{"formula": "fluorinated α-Al2O3(0001), with 15.3 bridging F per nm², after replacing 1.5 O per nm² by 2 F each", "case": "reaction O(surface) + 2 HF(g) → 2 F(surface) + H2O(g), 1.37 nm² cell", "xc": "HSE06//r2SCAN+rVV10", "remark": "not checked against measurements; a rebuilt layer, which a real surface needn't reach", "mean reaction energy (from zero up to this coverage) [eV]": -0.07, "mean reaction energy (from 0.7 per nm² up to this coverage) [eV]": -0.11}
{"formula": "rearranged hexagonal La2O3(0001) surface, hydroxylated with OH groups, with 0.8 Br/nm² substituted one-for-one for OH", "case": "reaction OH(surface) + 1/2 Br2(g) → Br(surface) + 1/2 O2(g) + 1/2 H2(g), 1.20 nm^2 surface supercell", "xc": "r2SCAN+rVV10", "remark": "not checked against measurements", "mean reaction energy (from zero up to this coverage) [eV]": 0.28}